First-principles data

At the PBEsol level, As2Na3Sc [Cmmm, no. 65] (under 4 GPa pressure) shows a density of states within about 0.2 eV of the Fermi level of 0.325 states/eV per atom.
According to r2SCAN, rutile niobium(IV) oxide has a density of states within about 0.2 eV of the Fermi level of 0.464 states/eV per atom.
At the PBEsol level, C3Ge2Si5 [R3m, no. 160] (under 2.5 GPa pressure) (remark: doubtful: the k-mesh, or the interpolation on it, may be too coarse) shows a density of states within about 0.2 eV of the Fermi level of 0.205 states/eV per atom.
At the vdW-DF level, HfRuC [P-62m] shows a density of states within about 0.2 eV of the Fermi level of 0.469 states/eV per atom.
According to PBEsol, Sr2MnCoO6 [P4/mmm] (-2% uniaxial strain along [110]) has a density of states within about 0.2 eV of the Fermi level of 0.623 states/eV per atom, a spin polarisation near the Fermi level of 2.60 %, a largest spin moment on one atom of 2.179 μB, an energy relative to the unstrained cell of 2.863 meV/atom and a uniaxial stress, positive in tension of -4.142 GPa.
According to PBEsol, CsCl-type RhY (remark: doubtful) has a density of states within about 0.2 eV of the Fermi level of 0.562 states/eV per atom and a mean Fermi velocity of 4.787 10⁵ m/s.
At the RPBE level, Bi2InN3 [I4/mmm, no. 139] (remark: doubtful) shows a density of states within about 0.2 eV of the Fermi level of 0.043 states/eV per atom.
According to PBE, CuFPPb [P4/mmm, no. 123] has a density of states within about 0.2 eV of the Fermi level of 0.225 states/eV per atom and a mean Fermi velocity of 9.548 10⁵ m/s.
At the PBEsol level, SbAs [R3m] shows a density of states within about 0.2 eV of the Fermi level of 0.073 states/eV per atom.
According to PBEsol, BGaTi2 [P63/mmc, no. 194] has a density of states within about 0.2 eV of the Fermi level of 0.659 states/eV per atom.
At the optB86b-vdW level, PbSnZn2 [Pm, no. 6] (+2% biaxial (001) strain at constant perpendicular cell length) shows a density of states within about 0.2 eV of the Fermi level of 0.412 states/eV per atom, a mean Fermi velocity of 10.80 10⁵ m/s, an energy relative to the unstrained cell of 5.893 meV/atom and a mean in-plane stress, positive in tension of 2.085 GPa.
At the r2SCAN+rVV10 level, AsBPSb [R3m, no. 160] shows a density of states within about 0.2 eV of the Fermi level of 0.217 states/eV per atom and a mean Fermi velocity of 13.54 10⁵ m/s.
According to PBEsol, Co2GaSn [P4/mmm, no. 123] (under 3 GPa pressure) (remark: doubtful: the average over energy may be far from the value at the Fermi level itself, and can even change the other way) has a density of states within about 0.2 eV of the Fermi level of 0.469 states/eV per atom and a spin polarisation near the Fermi level of 14.70 %.
According to WC, C4Nb3Ta [P-6m2, no. 187] (remark: doubtful) has a density of states within about 0.2 eV of the Fermi level of 0.436 states/eV per atom.
At the PBEsol level, hafnium(IV) selenide (HfSe2) [P63/mmc, no. 194] (remark: doubtful) shows a density of states within about 0.2 eV of the Fermi level of 0.177 states/eV per atom.
At the optB88-vdW level, MoN3NbTi [Amm2, no. 38] (-0.8% isotropic strain within the (001) plane) shows a density of states within about 0.2 eV of the Fermi level of 0.142 states/eV per atom, an energy relative to the unstrained cell of 3.192 meV/atom and a mean in-plane stress, positive in tension of -6.063 GPa.